DFT results

At the r2SCAN with a full core hole level, an O atom (of a hydroxyl; neighbours Zn at 2.09 Å (which has 4 O), Ga at 2.11 Å (5 O), In at 2.15 Å (5 O); H at 0.993 Å; 0.99 Å from the defect) at interstitial H (charge +1; as a hydroxyl; nearest metals Zn at 2.5 Å, In at 2.6 Å, Zn at 2.6 Å, Ga at 2.7 Å and Zn at 2.9 Å) in low-density amorphous InGaZnO4 (5.53 g/cm³) (remark: such values missed their lab check; a learned potential made the glass; the structure isn't a minimum in HSE06; includes a lasting rearrangement of the glass) shows an O K-edge absorption onset shift relative to the same atom without the defect of 1.68 eV and an O K-edge XAS centroid shift vs. the same atom in the defect-free structure of 1.09 eV.